* α-cristobalite SiO2 (101) with silanol number α_OH = 4.9 nm⁻² (single silanols), Cl atom (bonded to Sn; 4.5 Å above the adsorbate-free surface's top heavy atom) of intact adsorbed SnCl4, coverage = 0.61/nm2: r²SCAN ΔSCF on r²SCAN+rVV10 geometries (remark: not checked against measurements) Cl 2p3/2 core-level shift with respect to Sn-bound Cl in gaseous SnCl4 -1.57 eV, initial-state contribution to the Cl 2p3/2 core-level shift relative to Cl bonded to Sn in gas-phase SnCl4 -1.00 eV, Cl 2p3/2 core-level shift minus its initial-state part, relative to Cl bonded to Sn in gas-phase SnCl4 -0.57 eV
* amorphous Al2O3 with 7.2 F atoms/nm², Cl atom (bonded to Ti; Cl-Ti 2.25 Å) of intact adsorbed TiCl4, coverage = 0.90/nm2: r²SCAN ΔSCF on r²SCAN+rVV10 geometries (remark: not checked against measurements; one small patch, and a learned potential made the glass; the surface is metastable, as it has a lower form; partly dissociated, with a bond stretched by over 18%; a bond of the surface opens) Cl 2p3/2 core-level shift with respect to Ti-bound Cl in gaseous TiCl4 -1.26 eV, initial-state contribution to the Cl 2p3/2 core-level shift relative to Cl bonded to Ti in gas-phase TiCl4 -0.40 eV, Cl 2p3/2 core-level shift minus its initial-state part, relative to Cl bonded to Ti in gas-phase TiCl4 -0.86 eV
* Ru(0001)-(2×2) with 0.25 ML of O in hcp sites, Cl atom (bonded to Hf, and to Ru of the surface; one of 2 alike) of intact adsorbed HfCl4, coverage = 0.99/nm2: RPBE ΔSCF on r²SCAN+rVV10 geometries (remark: not checked against measurements) Cl 2p3/2 XPS chemical shift referenced to Cl bonded to Hf in the free HfCl4 molecule after addition of the adsorbate-free surface's work function -2.38 eV
* clean amorphous InGaZnO4 surface, Cl atom (bonded to Mo, and to In of the surface) of intact adsorbed MoO2Cl2, coverage = 0.86/nm2: PBEsol ΔSCF on r²SCAN+rVV10 geometries (remark: not checked against measurements; one small patch, and a learned potential made the glass; partly dissociated, with a bond stretched by over 18%; at best metastable, as a reacted form is lower) Cl 2p3/2 core-level shift with respect to Mo-bound Cl in gaseous MoO2Cl2 -1.79 eV
* unpassivated silicon (100) in the p(2×2) tilted-dimer structure, Cl atom (bonded to Al) of intact adsorbed AlCl3, coverage = 0.85/nm2: HSE06 ΔSCF on r²SCAN+rVV10 geometries (remark: not checked against measurements) Cl 2p3/2 core-level shift with respect to Al-bound Cl in gaseous AlCl3 -1.95 eV
* bare Mo(110), Cl atom (in Cl4Ta; bonded to Ta, and to 2 Mo of the surface; one of 2 alike) of the adsorbed product of the step TaCl5 → TaCl4* + Cl*, coverage 0.89 per nm²: r²SCAN ΔSCF on r²SCAN+rVV10 geometries (remark: not checked against measurements; the product may have lower forms) Cl 2p3/2 BE shift (adsorbate-free surface's work function added, ref. average of the inequivalent Ta-bonded Cl atoms in TaCl5 gas) -2.10 eV, initial-state part of the Cl 2p3/2 shift (relative to Cl bonded to Ta in gaseous TaCl5, the mean over its unlike such atoms, after adding the adsorbate-free surface's work function) 0.39 eV, final-state (screening) part of the Cl 2p3/2 shift (relative to Cl bonded to Ta in gaseous TaCl5, the mean over its unlike such atoms, after adding the adsorbate-free surface's work function) -2.49 eV
* hydroxylated (-111) face of monoclinic-phase HfO2 bearing 2.3 terminal and 2.3 bridging OH groups per square nanometer, Cl atom (in Cl3Ti; bonded to Ti, and to Hf of the surface; one of 2 alike) of the adsorbed product of the step O-H* + TiCl4 → O-TiCl3* + HCl, coverage = 0.76/nm2: PBEsol ΔSCF on r²SCAN+rVV10 geometries (remark: not checked against measurements; the product may have lower forms) Cl 2p3/2 core-level shift with respect to Ti-bound Cl in gaseous TiCl4 -2.10 eV
* clean (110)-oriented RuAl surface, Cl atom (bonded to Si, and to Ru of the surface; one of 4 alike) of intact adsorbed Si2Cl6, coverage = 1.00/nm2: PBEsol ΔSCF on r²SCAN+rVV10 geometries (remark: not checked against measurements; at best metastable, as a reacted form is lower) Cl 2p3/2 XPS chemical shift referenced to Cl bonded to Si in the free Si2Cl6 molecule after addition of the adsorbate-free surface's work function -1.14 eV